Simulation summary

## MnAu2O4 (I41/a)
r2SCAN+U results
formation energy per atom: -0.81 eV/atom

## RaSiO2S (P212121)
an optimally tuned hybrid (PBE-based, with a spin-orbit correction) results
offset of the lowest direct gap above the band gap, calculated with the optimally tuned hybrid: 0.01 eV

## SiO2N (Imma)
GW (G₀W₀@r2SCAN) results
calculated bandgap energy: 10.39 eV

## Cs2MnSnTe4 (Fddd)
DFT (PBE) results
maximum on-site magnetic moment: 4.20 μB
saturation magnetisation μ_0M_s: 0.00 T
ferromagnetic stabilization energy relative to the lowest competing magnetic order: -12 meV per magnetic atom

## RbAgZrTe3 (P21/m)
r2SCAN+rVV10 results
shear modulus μ: 12 GPa
Young's modulus (Y): 32 GPa

## BaBiO2I (Cmcm)
HSE06 with spin-orbit coupling results
calculated bandgap energy: 3.73 eV

## Hf2Ru4BeAs (P4/mmm)
DFT (r2SCAN) results
K_0: 218 GPa

## Ta6W4Al5 (Cmmm)
DFT (PBE) results
magnetization M: 0.00 μB/atom

## Lu2Hf2BS3 (P63/mmc)
DFT (PBE) results
atomic volume: 17.9 A^3/atom

## CO2 (carbon dioxide) (Cmce)
hybrid DFT (HSE06) results
calculated smallest direct band-gap energy E_g,dir: 9.05 eV

## CrI2 (P-31c)
r2SCAN+rVV10 results
ρ: 5.32 g/cc
ΔE vs. competing phases: 56 meV/atom
energy of cohesion: 2.76 eV/atom
density of states at the Fermi level: 0.64 per eV per atom
lab value: CrI2 (phase not stated): density 5.1 g/cm³ (298 K), cohesive energy 2.65 eV per atom (heats of formation)

## Na4Co5S10 (C2/m)
DFT (r2SCAN) results
ρ: 3.68 g/cc
ΔE vs. competing phases: 16 meV/atom
energy of cohesion: 3.79 eV/atom
density of states at the Fermi level: 0.61 per eV per atom